| Compound | Space group | Case | Method | Remark | Result | lab value |
|---|---|---|---|---|---|---|
| boron subphosphide (B6P) | R-3m | +2.4% biaxial strain in the (0001) plane, other dimensions held | vdW-DF-C09 | doubtful | hole mass (harmonic mean over directions) 0.721 m_e | - |
| B3 aluminum monophosphide | - | -1% uniaxial strain along [001] | GLLB-SC | - | hole mass (harmonic mean over directions) 0.394 m_e | - |
| hexagonal La2O2S | P-3m1 | +4.5% biaxial strain in the (0001) plane, other dimensions held | GGA-PBE | - | hole mass (harmonic mean over directions) 1.941 m_e | - |
| ordered Mg0.75Zn0.25O | Pm-3m | -1% biaxial strain in the (001) plane | LDA (VWN) | doubtful | hole mass (harmonic mean over directions) 0.883 m_e | - |
| cassiterite (tin(IV) oxide) | - | +2.25% biaxial strain in the (001) plane, other dimensions held | DFT-LDA | - | hole mass (harmonic mean over directions) 1.508 m_e; energy relative to the unstrained cell 13.94 meV/atom; mean in-plane stress, positive in tension 7.946 GPa | - |
| w-boron nitride | P63mc | - | GGA-PBE | - | hole mass (harmonic mean over directions) 0.694 m_e; shear modulus (Hill average) 383.2 GPa; Young's modulus (Hill average) 856.9 GPa; elastic constant C11 927.4 GPa; elastic constant C12 130.9 GPa | BN (cubic, F-43m): shear modulus 409 GPa; BN (phase not stated): Young's modulus 82.7 GPa (ceramic, 294 K, 0 to 5% porosity) |
| Li2ZrN2 | P-3m1 | -1.6% biaxial strain in the (0001) plane | DFT-LDA | - | hole mass (harmonic mean over directions) 0.511 m_e; energy relative to the unstrained cell 7.237 meV/atom; mean in-plane stress, positive in tension -7.169 GPa | - |
| AgBr4Rb3 | Pm-3m | - | GGA-PBEsol | doubtful | hole mass (harmonic mean over directions) 0.988 m_e | - |
| wurtzite boron monophosphide | - | at 8 GPa | r²SCAN | - | hole mass (harmonic mean over directions) 0.346 m_e | - |
| ordered In0.5Ga0.5N | R-3m | - | WC | doubtful | hole mass (harmonic mean over directions) 0.606 m_e | - |
| AsBaLi | P-6m2 | - | r²SCAN | - | hole mass (harmonic mean over directions) 0.236 m_e | - |
| ordered Sc0.75Al0.25N | I4/mmm | -1% biaxial strain in the (001) plane | optB88-vdW | - | hole mass (harmonic mean over directions) 0.323 m_e | - |